Relaxed structures from a DFT study of AlCl2 adsorbed on Al/Ir-terminated IrAl(110) precovered with 11.7 F per nm²

They can include metastable forms and reference structures, such as a clean host or a free molecule. Learned potentials proposed many of the starting structures, and made any amorphous part.

A slab (Al32F12Ir32), relaxed in rev-vdW-DF2 with the first 32 atoms held:
76
Lattice="10.4141 0 0 -3.4714 9.8185 0 0 0 22.5" pbc="T T F"
Ir 0.868 1.227 6
Al 3.471 1.227 6
Ir 6.075 1.227 6
Al 8.678 1.227 6
Al 0 3.682 6
Ir 2.603 3.682 6
Al 5.207 3.682 6
Ir 7.81 3.682 6
Ir -0.868 6.136 6
Al 1.736 6.136 6
Ir 4.339 6.136 6
Al 6.943 6.136 6
Al -1.736 8.591 6
Ir 0.868 8.591 6
Al 3.471 8.591 6
Ir 6.075 8.591 6
Al 0 0 8.126
Ir 2.603 0 8.126
Al 5.207 0 8.126
Ir 7.81 0 8.126
Ir -0.868 2.455 8.126
Al 1.736 2.455 8.126
Ir 4.339 2.455 8.126
Al 6.943 2.455 8.126
Al -1.736 4.909 8.126
Ir 0.868 4.909 8.126
Al 3.471 4.909 8.126
Ir 6.075 4.909 8.126
Ir -2.603 7.364 8.126
Al 0 7.364 8.126
Ir 2.603 7.364 8.126
Al 5.207 7.364 8.126
Ir 0.838 1.221 10.22
Al 3.448 1.228 10.196
Ir 6.054 1.235 10.164
Al 8.681 1.212 10.237
Ir 2.647 3.67 10.213
Ir 7.862 3.675 10.199
Ir -0.825 6.126 10.214
Al 1.748 6.128 10.207
Ir 4.369 6.131 10.248
Al 6.977 6.115 10.197
Al -1.738 8.592 10.237
Ir 0.824 8.605 10.206
Al 3.431 8.594 10.205
Al 0.03 3.695 10.277
Al 5.219 3.692 10.253
Ir 6.063 8.579 10.261
Ir 4.368 2.342 12.145
Ir 7.605 0.033 12.176
Ir 2.612 0.062 12.159
Ir -0.869 2.467 12.175
Ir 1.073 4.806 12.219
Ir 6.271 4.872 12.191
Ir -2.495 7.219 12.175
Ir 2.542 7.41 12.172
Al 6.95 2.469 12.384
Al 5.145 7.396 12.516
Al 6.953 9.719 12.509
Al 3.576 4.867 12.646
Al 0.011 7.335 12.715
F 4.681 6.093 13.741
F 6.14 8.401 13.704
F -0.103 1.098 13.799
F 2.343 1.589 13.858
Al 8.411 5.376 13.889
Al 2.107 9.289 13.905
F 5.105 1.157 14.007
F 8.711 3.648 13.956
F -0.23 5.926 14.019
Al 1.718 3.203 14.061
F 0.361 8.632 14.072
F 3.369 3.967 14.283
F 7.638 5.879 15.271
F 2.914 8.818 15.282
F 0.854 3.422 15.453

A slab (Al32F12Ir32), relaxed in rev-vdW-DF2 with the first 32 atoms held:
76
Lattice="10.4141 0 0 -3.4714 9.8185 0 0 0 22.5" pbc="T T F"
Ir 0.868 1.227 6
Al 3.471 1.227 6
Ir 6.075 1.227 6
Al 8.678 1.227 6
Al 0 3.682 6
Ir 2.603 3.682 6
Al 5.207 3.682 6
Ir 7.81 3.682 6
Ir -0.868 6.136 6
Al 1.736 6.136 6
Ir 4.339 6.136 6
Al 6.943 6.136 6
Al -1.736 8.591 6
Ir 0.868 8.591 6
Al 3.471 8.591 6
Ir 6.075 8.591 6
Al 0 0 8.126
Ir 2.603 0 8.126
Al 5.207 0 8.126
Ir 7.81 0 8.126
Ir -0.868 2.455 8.126
Al 1.736 2.455 8.126
Ir 4.339 2.455 8.126
Al 6.943 2.455 8.126
Al -1.736 4.909 8.126
Ir 0.868 4.909 8.126
Al 3.471 4.909 8.126
Ir 6.075 4.909 8.126
Ir -2.603 7.364 8.126
Al 0 7.364 8.126
Ir 2.603 7.364 8.126
Al 5.207 7.364 8.126
Ir 0.827 1.224 10.211
Al 3.422 1.248 10.169
Ir 6.058 1.222 10.219
Al 8.678 1.23 10.213
Ir 2.607 3.68 10.186
Ir 7.828 3.67 10.214
Ir -0.814 6.123 10.218
Al 1.763 6.148 10.226
Ir 4.383 6.112 10.203
Al 6.968 6.128 10.231
Al -1.73 8.585 10.233
Ir 0.89 8.586 10.24
Al 3.492 8.57 10.215
Ir 6.103 8.568 10.214
Al -0.001 3.686 10.274
Al 5.213 3.68 10.296
Ir -0.777 9.817 12.135
Ir 4.283 2.307 12.171
Ir -0.859 2.439 12.175
Ir 1.128 4.748 12.191
Ir 6.3 4.885 12.239
Ir -2.421 7.187 12.203
Ir 2.83 7.26 12.186
Ir 4.466 9.696 12.151
Al 6.911 2.433 12.431
Al 0.098 7.286 12.554
Al 6.995 9.653 12.584
Al 1.861 9.763 12.6
Al 3.702 4.932 12.657
F 0.357 1.197 13.688
F 6.446 1.036 13.758
Al 4.911 7.774 13.818
F 1.227 8.44 13.773
F 8.812 3.697 13.942
F 5.39 6.065 13.942
Al -1.826 5.434 13.957
F -0.053 6.001 13.991
F 6.689 8.341 13.955
F 2.908 1.998 14.069
Al 1.931 3.425 14.204
F 3.376 4.506 14.438
F 4.16 8.221 15.233
F 7.942 5.899 15.408
F 0.921 3.514 15.507

A slab (Al32F12Ir32), relaxed in rev-vdW-DF2 with the first 32 atoms held:
76
Lattice="10.4141 0 0 -3.4714 9.8185 0 0 0 22.5" pbc="T T F"
Ir 0.868 1.227 6
Al 3.471 1.227 6
Ir 6.075 1.227 6
Al 8.678 1.227 6
Al 0 3.682 6
Ir 2.603 3.682 6
Al 5.207 3.682 6
Ir 7.81 3.682 6
Ir -0.868 6.136 6
Al 1.736 6.136 6
Ir 4.339 6.136 6
Al 6.943 6.136 6
Al -1.736 8.591 6
Ir 0.868 8.591 6
Al 3.471 8.591 6
Ir 6.075 8.591 6
Al 0 0 8.126
Ir 2.603 0 8.126
Al 5.207 0 8.126
Ir 7.81 0 8.126
Ir -0.868 2.455 8.126
Al 1.736 2.455 8.126
Ir 4.339 2.455 8.126
Al 6.943 2.455 8.126
Al -1.736 4.909 8.126
Ir 0.868 4.909 8.126
Al 3.471 4.909 8.126
Ir 6.075 4.909 8.126
Ir -2.603 7.364 8.126
Al 0 7.364 8.126
Ir 2.603 7.364 8.126
Al 5.207 7.364 8.126
Ir 6.066 1.222 10.148
Ir 0.83 1.225 10.221
Al 3.444 1.223 10.201
Al 8.669 1.212 10.228
Ir 2.627 3.656 10.213
Ir 7.835 3.692 10.197
Ir -0.837 6.133 10.216
Al 1.746 6.128 10.214
Ir 4.363 6.138 10.207
Al 6.949 6.134 10.204
Ir 0.879 8.566 10.223
Ir 6.085 8.596 10.229
Al 0.003 3.691 10.257
Al 5.222 3.693 10.264
Al -1.715 8.607 10.266
Al 3.477 8.579 10.257
Ir 2.787 0.005 12.194
Ir 7.604 0.078 12.205
Ir 4.485 2.271 12.157
Ir 9.545 2.449 12.157
Ir 1.064 4.751 12.185
Ir 6.239 4.933 12.215
Ir -2.509 7.183 12.188
Ir 2.782 7.24 12.213
Al 6.978 2.542 12.405
Al 0.003 7.305 12.548
Al 6.975 9.631 12.478
Al 3.607 4.832 12.554
Al 1.793 9.718 13.269
F -0.02 1.068 13.72
F 6.252 8.361 13.743
F 2.45 1.59 13.864
F 8.557 3.629 13.917
Al 8.473 5.398 13.946
F -0.16 5.815 13.91
Al 4.639 7.504 13.882
F 1.16 8.041 13.88
Al 1.774 3.181 14.031
F 5.329 5.898 14.079
F 3.373 4.045 14.241
F 5.231 0.763 14.709
F 3.982 8.133 15.272
F 0.841 3.398 15.378
F 7.901 5.909 15.413

A slab (Al33Cl2F12Ir32), relaxed in rev-vdW-DF2 with the first 32 atoms held:
79
Lattice="10.4141 0 0 -3.4714 9.8185 0 0 0 25" pbc="T T F"
Ir 0.868 1.227 6
Al 3.471 1.227 6
Ir 6.075 1.227 6
Al 8.678 1.227 6
Al 0 3.682 6
Ir 2.603 3.682 6
Al 5.207 3.682 6
Ir 7.81 3.682 6
Ir -0.868 6.136 6
Al 1.736 6.136 6
Ir 4.339 6.136 6
Al 6.943 6.136 6
Al -1.736 8.591 6
Ir 0.868 8.591 6
Al 3.471 8.591 6
Ir 6.075 8.591 6
Al 0 0 8.126
Ir 2.603 0 8.126
Al 5.207 0 8.126
Ir 7.81 0 8.126
Ir -0.868 2.455 8.126
Al 1.736 2.455 8.126
Ir 4.339 2.455 8.126
Al 6.943 2.455 8.126
Al -1.736 4.909 8.126
Ir 0.868 4.909 8.126
Al 3.471 4.909 8.126
Ir 6.075 4.909 8.126
Ir -2.603 7.364 8.126
Al 0 7.364 8.126
Ir 2.603 7.364 8.126
Al 5.207 7.364 8.126
Ir 0.865 1.235 10.178
Al 3.473 1.24 10.175
Ir 6.101 1.228 10.213
Ir 2.633 3.676 10.229
Ir 7.845 3.655 10.167
Al 1.722 6.131 10.193
Al 6.946 6.113 10.169
Ir -0.889 6.156 10.212
Al -1.739 8.59 10.215
Ir 0.857 8.615 10.205
Ir 6.056 8.571 10.229
Al 8.683 1.224 10.275
Al 0.014 3.698 10.269
Al 5.222 3.664 10.281
Ir 4.34 6.127 10.301
Al 3.454 8.621 10.306
Ir 2.538 0.113 12.092
Ir 7.757 7.321 12.13
Ir 4.3 2.297 12.19
Ir 6.361 4.861 12.165
Ir 0.794 5.03 12.187
Ir 2.453 7.41 12.208
Ir -0.815 2.512 12.268
Ir 7.827 0.022 12.352
Al 10.376 0.031 12.447
Al 3.649 4.761 12.505
Al 6.981 2.455 12.568
Al -0.078 7.42 12.564
Al 5.014 7.354 12.637
Al -1.625 4.744 13.192
F 2.341 4.464 13.656
F 4.413 5.952 13.747
F 6.307 7.645 13.824
F 4.999 0.957 13.878
F -1.223 6.458 13.854
F 0.023 8.688 13.967
Al 1.862 9.065 13.999
F 0.526 0.195 14.208
Al 0.646 2.018 14.22
F 6.804 2.691 14.403
F 2.274 2.109 14.6
Cl 8.038 0.226 14.809
F 8.602 4.26 14.966
Al 8.222 2.544 15.509
F 2.188 8.441 15.505
F -0.377 2.298 15.665
Cl 7.503 2.542 17.464

A slab (Al33Cl2F12Ir32), relaxed in rev-vdW-DF2 with the first 32 atoms held:
79
Lattice="10.4141 0 0 -3.4714 9.8185 0 0 0 25" pbc="T T F"
Ir 0.868 1.227 6
Al 3.471 1.227 6
Ir 6.075 1.227 6
Al 8.678 1.227 6
Al 0 3.682 6
Ir 2.603 3.682 6
Al 5.207 3.682 6
Ir 7.81 3.682 6
Ir -0.868 6.136 6
Al 1.736 6.136 6
Ir 4.339 6.136 6
Al 6.943 6.136 6
Al -1.736 8.591 6
Ir 0.868 8.591 6
Al 3.471 8.591 6
Ir 6.075 8.591 6
Al 0 0 8.126
Ir 2.603 0 8.126
Al 5.207 0 8.126
Ir 7.81 0 8.126
Ir -0.868 2.455 8.126
Al 1.736 2.455 8.126
Ir 4.339 2.455 8.126
Al 6.943 2.455 8.126
Al -1.736 4.909 8.126
Ir 0.868 4.909 8.126
Al 3.471 4.909 8.126
Ir 6.075 4.909 8.126
Ir -2.603 7.364 8.126
Al 0 7.364 8.126
Ir 2.603 7.364 8.126
Al 5.207 7.364 8.126
Ir 0.888 1.218 10.197
Al 3.489 1.215 10.196
Ir 6.089 1.219 10.214
Al 8.667 1.213 10.234
Al 0.039 3.706 10.217
Ir 2.652 3.655 10.205
Ir 7.825 3.686 10.153
Ir 4.348 6.117 10.216
Al 6.918 6.131 10.206
Al -1.755 8.567 10.216
Ir 0.852 8.585 10.221
Ir 6.046 8.575 10.192
Al 5.223 3.668 10.274
Ir -0.888 6.162 10.259
Al 1.749 6.152 10.255
Al 3.456 8.591 10.335
Ir 2.587 0.009 12.092
Ir 4.295 2.342 12.177
Ir -0.9 2.566 12.158
Ir 0.922 4.818 12.241
Ir 6.358 4.8 12.171
Ir 7.673 7.37 12.154
Ir 7.852 0.041 12.32
Ir 2.715 7.373 12.342
Al -0.019 0.095 12.387
Al 3.483 4.889 12.461
Al 0.174 7.303 12.543
Al 6.917 2.387 12.612
Al -1.605 4.895 13.03
F 1.172 0.84 13.743
F 5.201 1.008 13.695
Al 1.186 2.742 13.711
F -1.113 6.577 13.768
F 6.113 7.311 13.804
F 0.17 8.734 13.864
F 4.495 5.156 14.008
Al 2.001 9.088 14.02
F 2.879 2.749 14.11
Al 4.408 7.011 14.155
F 7.109 2.537 14.454
Cl 8.777 0.239 14.646
F 8.719 4.377 14.802
F 0.156 2.692 15.203
Al 8.711 2.628 15.315
F 2.24 9.099 15.656
F 4.259 7.188 15.792
Cl 8.34 2.453 17.353

A slab (Al33Cl2F12Ir32), relaxed in rev-vdW-DF2 with the first 32 atoms held:
79
Lattice="10.4141 0 0 -3.4714 9.8185 0 0 0 25" pbc="T T F"
Ir 0.868 1.227 6
Al 3.471 1.227 6
Ir 6.075 1.227 6
Al 8.678 1.227 6
Al 0 3.682 6
Ir 2.603 3.682 6
Al 5.207 3.682 6
Ir 7.81 3.682 6
Ir -0.868 6.136 6
Al 1.736 6.136 6
Ir 4.339 6.136 6
Al 6.943 6.136 6
Al -1.736 8.591 6
Ir 0.868 8.591 6
Al 3.471 8.591 6
Ir 6.075 8.591 6
Al 0 0 8.126
Ir 2.603 0 8.126
Al 5.207 0 8.126
Ir 7.81 0 8.126
Ir -0.868 2.455 8.126
Al 1.736 2.455 8.126
Ir 4.339 2.455 8.126
Al 6.943 2.455 8.126
Al -1.736 4.909 8.126
Ir 0.868 4.909 8.126
Al 3.471 4.909 8.126
Ir 6.075 4.909 8.126
Ir -2.603 7.364 8.126
Al 0 7.364 8.126
Ir 2.603 7.364 8.126
Al 5.207 7.364 8.126
Ir 0.873 1.208 10.207
Al 3.478 1.24 10.185
Ir 6.072 1.229 10.206
Al 8.665 1.236 10.193
Ir 2.596 3.675 10.186
Al 5.179 3.661 10.227
Ir 7.816 3.694 10.153
Ir -0.846 6.126 10.232
Ir 4.384 6.132 10.192
Al 1.768 6.159 10.2
Ir 0.829 8.596 10.243
Ir 6.062 8.594 10.192
Al 0.031 3.66 10.293
Al 6.928 6.15 10.277
Al -1.758 8.552 10.282
Al 3.469 8.602 10.301
Ir 4.186 2.492 12.144
Ir 2.591 0.14 12.153
Ir 7.705 0.146 12.23
Ir 9.462 2.431 12.193
Ir 6.162 4.74 12.243
Ir 1.086 4.877 12.208
Ir 2.752 7.222 12.191
Ir -2.522 7.218 12.269
Al 6.965 9.679 12.323
Al -1.632 4.846 12.545
Al 0.015 7.493 12.545
Al 6.821 2.415 12.943
Al 3.655 4.875 13.157
F 0.628 9.058 13.717
Al 2.377 9.549 13.826
Al 1.181 3.003 13.856
F 0.5 6.485 13.903
F 1.716 1.344 13.972
F 5.421 1.518 14.052
Cl 5.726 9.7 14.2
F -1.479 4.963 14.436
F 2.686 3.781 14.527
Al 6.133 5.64 14.472
F 6.973 7.138 14.519
F 7.702 2.534 14.718
F 4.385 5.729 14.797
F -0.065 3.065 15.163
F 2.798 8.966 15.328
Al 8.582 3.734 15.652
F 6.887 4.708 15.775
Cl 8.906 3.617 17.705

A slab (Al33Cl2F12Ir32), relaxed in rev-vdW-DF2 with the first 32 atoms held:
79
Lattice="10.4141 0 0 -3.4714 9.8185 0 0 0 25" pbc="T T F"
Ir 0.868 1.227 6
Al 3.471 1.227 6
Ir 6.075 1.227 6
Al 8.678 1.227 6
Al 0 3.682 6
Ir 2.603 3.682 6
Al 5.207 3.682 6
Ir 7.81 3.682 6
Ir -0.868 6.136 6
Al 1.736 6.136 6
Ir 4.339 6.136 6
Al 6.943 6.136 6
Al -1.736 8.591 6
Ir 0.868 8.591 6
Al 3.471 8.591 6
Ir 6.075 8.591 6
Al 0 0 8.126
Ir 2.603 0 8.126
Al 5.207 0 8.126
Ir 7.81 0 8.126
Ir -0.868 2.455 8.126
Al 1.736 2.455 8.126
Ir 4.339 2.455 8.126
Al 6.943 2.455 8.126
Al -1.736 4.909 8.126
Ir 0.868 4.909 8.126
Al 3.471 4.909 8.126
Ir 6.075 4.909 8.126
Ir -2.603 7.364 8.126
Al 0 7.364 8.126
Ir 2.603 7.364 8.126
Al 5.207 7.364 8.126
Ir 0.89 1.198 10.208
Al 3.467 1.23 10.227
Ir 6.081 1.232 10.233
Al 8.693 1.24 10.179
Al -0.013 3.679 10.23
Ir 2.602 3.657 10.164
Ir 7.801 3.689 10.233
Ir -0.849 6.13 10.206
Al 1.72 6.13 10.234
Ir 4.329 6.136 10.181
Al 6.948 6.151 10.206
Al -1.728 8.588 10.237
Ir 0.909 8.573 10.192
Ir 6.06 8.578 10.234
Al 5.225 3.666 10.277
Al 3.472 8.551 10.347
Ir 7.951 0.03 12.197
Ir -0.652 2.321 12.157
Ir 4.391 2.327 12.217
Ir 1.011 4.694 12.175
Ir 6.177 5.042 12.222
Ir -2.473 7.23 12.2
Ir -0.654 9.671 12.164
Al 3.542 4.84 12.256
Ir 2.435 7.269 12.331
Al 6.97 2.693 12.59
Al -3.342 9.722 12.661
Al 1.868 9.781 12.677
Al -0.07 7.291 13.019
F 7.087 1.407 13.816
Al 1.335 2.566 13.816
F 8.435 3.457 13.79
Al 4.887 8.045 13.8
F 1.38 0.708 13.934
Al 8.244 5.247 13.864
F -0.364 5.525 13.883
F 5.31 6.364 13.899
F 3.082 2.7 14.015
F 6.58 8.624 14.18
F 1.799 9.714 14.545
Cl 2.525 6.077 14.634
F 0.278 7.79 14.779
F 0.644 3.066 15.247
F 3.896 8.421 15.232
F 7.737 5.661 15.387
Al 1.98 8.176 15.424
Cl 1.765 8.264 17.488

A slab (Al32F12Ir32), relaxed in rev-vdW-DF2 with the first 32 atoms held:
76
Lattice="10.4141 0 0 -3.4714 9.8185 0 0 0 25" pbc="T T F"
Ir 0.868 1.227 6
Al 3.471 1.227 6
Ir 6.075 1.227 6
Al 8.678 1.227 6
Al 0 3.682 6
Ir 2.603 3.682 6
Al 5.207 3.682 6
Ir 7.81 3.682 6
Ir -0.868 6.136 6
Al 1.736 6.136 6
Ir 4.339 6.136 6
Al 6.943 6.136 6
Al -1.736 8.591 6
Ir 0.868 8.591 6
Al 3.471 8.591 6
Ir 6.075 8.591 6
Al 0 0 8.126
Ir 2.603 0 8.126
Al 5.207 0 8.126
Ir 7.81 0 8.126
Ir -0.868 2.455 8.126
Al 1.736 2.455 8.126
Ir 4.339 2.455 8.126
Al 6.943 2.455 8.126
Al -1.736 4.909 8.126
Ir 0.868 4.909 8.126
Al 3.471 4.909 8.126
Ir 6.075 4.909 8.126
Ir -2.603 7.364 8.126
Al 0 7.364 8.126
Ir 2.603 7.364 8.126
Al 5.207 7.364 8.126
Ir 0.901 1.178 10.201
Al 3.459 1.248 10.205
Al 8.69 1.229 10.19
Ir 2.619 3.674 10.159
Al 5.217 3.69 10.245
Ir 7.823 3.671 10.212
Ir -0.835 6.117 10.22
Al 1.727 6.132 10.237
Ir 4.345 6.144 10.202
Al 6.951 6.14 10.209
Ir 0.864 8.608 10.237
Ir 6.086 8.566 10.204
Ir 6.064 1.242 10.267
Al -0.003 3.661 10.25
Al -1.738 8.561 10.266
Al 3.475 8.568 10.27
Ir 2.68 0.007 12.148
Ir -0.668 2.288 12.167
Ir 4.282 2.462 12.172
Ir 1.137 4.601 12.204
Ir 6.264 4.896 12.194
Ir -2.499 7.178 12.212
Ir 2.639 7.27 12.225
Ir 4.532 9.74 12.182
Al 3.665 4.97 12.457
Al 5.459 0.023 12.572
Al 7.046 2.547 12.553
Al -3.389 9.639 12.633
Al -0.104 6.901 12.681
F 6.48 1.236 13.744
Al 4.786 7.769 13.806
F 0.734 9.723 13.788
Al 1.341 2.556 13.887
F 8.299 3.164 13.944
Al 8.144 4.997 13.91
F -0.505 5.363 13.878
F 4.91 5.935 13.864
F 1.101 7.33 13.881
F 1.152 0.671 13.982
F 6.607 8.11 13.954
F 3.074 2.552 14.123
F 0.57 3.056 15.273
F 4.139 8.222 15.267
F 7.58 5.503 15.383
